First-principles data

r2SCAN predicts that YPtPdIn (P63mc) has a density of states within about 0.2 eV of the Fermi level of 0.550 states/eV per atom.
r2SCAN+rVV10 predicts that SrPdCoAl5 (Imm2) has a formation energy of -0.49 eV/atom.